Computed values

DFT-HSE06 run on (0001)-oriented β-hafnium nitride chloride surface, Cl termination above Hf, from the bulk band edges finished: ionization energy = 7.2 eV
DFT-r2SCAN run on hexagonal AmPd2Pt3 intermetallic (P6/mmm) finished: formation energy = -0.6 eV per atom
DFT-HSE06 run on MgO (Fm-3m), N on O's site next to N on O's site (remark: N_O–N_O(+4) may not be converged) finished: binding energy (positive if they attract) (N_O(+1) + N_O(+3) → N_O–N_O(+4)) = 3.78 eV
r2SCAN+rVV10 run on Sc2Te2.25S0.75 (Fddd), random substitutional alloy finished: volume = 27 Å³ per atom
DFT-HSE06 run on (01-12)-oriented ilmenite-type manganese metagermanate surface (R-3), O termination above O and Mn, from the bulk band edges finished: ionization energy = 6.4 eV
DFT-r2SCAN run on FeAl2 (Fddd), (111) surface, ending in Al over Al and Fe finished: outer atoms move out from slab middle (Al) = -0.07 Å
r2SCAN+rVV10 with HSE06 band edges run on rhombohedral HgGa4Sb4Te (R3m), oxygen atom occupying an antimony lattice site, Wyckoff site 3a, (x, y, z) = (0, 0, 0.05), atomic chemical potentials minimizing the defect formation energy (remark: further charges may be stable) finished: formation energy with Fermi level at valence band top (charge +1) = 2.52 eV, formation energy with Fermi level at valence band top (charge -1) = 2.64 eV
DFT-r2SCAN run on orthorhombic CaYRh2Zn intermetallic (Imm2), (101) face, Zn termination above Y and, on the other side, Ca termination above 2 Rh finished: mean surface energy = 1.30 J/m², mean tensile surface stress averaged over directions = 2.2 N/m
DFT-r2SCAN run on orthorhombic nickel bismuthide (Cmcm), Al at infinite dilution (remark: it replaces Bi) finished: heat of solution at saturation = 1.29 eV, change of volume = -8.9 Å³ per solute atom
r2SCAN with HSE06 band edges run on orthorhombic yttrium scandium oxide (Y3ScO6) (Cmc21), interstitial hydrogen atom, at the defect's most favorable μ limit finished: formation energy with Fermi level at valence band top (charge +1) = -1.79 eV, formation energy with Fermi level at valence band top (charge -1) = 4.91 eV
r2SCAN+rVV10 run on orthorhombic lanthanum indium telluride (La3InTe2) (Immm), (001) face, LaTe termination above LaIn finished: work function = 3.0 eV
DFT-r2SCAN run on (10-10)-oriented hexagonal BaZn3ScGaO7 surface (P63mc), 2 O termination above BaZnScO finished: filled surface states above valence top = 0.68 eV, empty surface states below conduction bottom = 0.43 eV, tensile surface stress averaged over directions = -0.5 N/m
DFT-r2SCAN run on SrY2O4 (Pnma), (100) surface, ending in half a plane of Sr over O finished: filled surface states above valence top = 0.29 eV, empty surface states below conduction bottom = 1.31 eV, tensile surface stress averaged over directions = 0.2 N/m
r2SCAN+U run on orthorhombic calcium titanium oxide (CaTi2O4) (Cmcm), (100) face, CaTi2O4 termination above CaTi2O4 finished: surface energy = 1.7 J/m²
DFT-r2SCAN run on orthorhombic barium platinum arsenide (BaPtAs2) (Cmcm), (010) face, As termination above Ba finished: work function = 4.5 eV
DFT-r2SCAN run on orthorhombic yttrium cobalt germanide (Y3Co2Ge3) (Cmcm), Co–Ge antisite pair, charge: 0 finished: energy to exchange two nearby atoms = 1.63 eV
r2SCAN+rVV10 run on cubic ordered InSb0.125As0.875 (F-43m), Al at infinite dilution (remark: it replaces In) finished: heat of solution at saturation = 0.09 eV, change of volume = -12.1 Å³ per solute atom
DFT-r2SCAN run on orthorhombic yttrium copper tin sulfide (YCuSnS3) (Pnma) finished: energy above hull = 46 meV/atom, cohesive energy = 4.55 eV/atom, density = 4.78 g/cm³, formation energy with spin-orbit coupling = -1.184 eV/atom
DFT-r2SCAN run on rhombohedral CdAl4P4Se (R3m), neutral aluminum vacancy, 3a site (0, 0, 0.59), Al-rich conditions (remark: ends as Se on Al's site beside a vacancy of Se) finished: unrelaxed formation energy = 5.45 eV, change of net moment = 1 μB
DFT-r2SCAN run on Ti2Sc2Co4Ge7 (I4/mmm), random substitutional alloy finished: formation energy = -0.5 eV per atom
r2SCAN+rVV10 with HSE06 band edges run on monoclinic PtN2S2 (C2/m), sulfur vacancy, in equilibrium with the competing phases the host would decompose into finished: formation energy with Fermi level at valence band top (charge +2) = 1.24 eV, formation energy with Fermi level at valence band top (charge +1) = 1.16 eV, formation energy with Fermi level at valence band top (charge 0) = 1.82 eV, formation energy with Fermi level at valence band top (charge -1) = 3.85 eV, formation energy with Fermi level at valence band top (charge -2) = 6.41 eV
DFT-r2SCAN run on monoclinic Bi6MgO8(SO4)2 (C2), self-localized electron finished: trapping energy = 0.18 eV, level below conduction band = 1.68 eV, distortion energy = 1.50 eV, hopping barrier = 0.18 eV
DFT-HSE06 run on (0001)-oriented 2H-molybdenum diselenide surface (P63/mmc), Se termination above Mo, from the bulk band edges finished: ionization energy = 5.4 eV
DFT-HSE06 run on scrutinyite-type tin dioxide, niobium atom occupying a tin lattice site finished: transition level above valence band (+1/0) = 3.11 eV, transition level below conduction band (+1/0) = 0.02 eV